DFT results

Within ωB97M-V//ωB97X-D3(BJ), the gas-phase dissociation SbMe3⁺ → SbMe2 + CH3⁺ (remark: not checked against measurements) is found to have an E_diss at 0 K of 4.38 eV.

Within scalar-relativistic r2SCAN, an isolated pair of neutral Cl and Hf atoms (lowest electronic state found, spin-unrestricted) is found to have a number of spin-up minus spin-down electrons with the atoms 0.7 Å apart of 1, a number of spin-up minus spin-down electrons with the atoms 0.8 Å apart of 1, a number of spin-up minus spin-down electrons with the atoms 0.9 Å apart of 1, a number of spin-up minus spin-down electrons with the atoms 1 Å apart of 1, a number of spin-up minus spin-down electrons with the atoms 1.1 Å apart of 3 and a number of spin-up minus spin-down electrons with the atoms 1.2 Å apart of 3.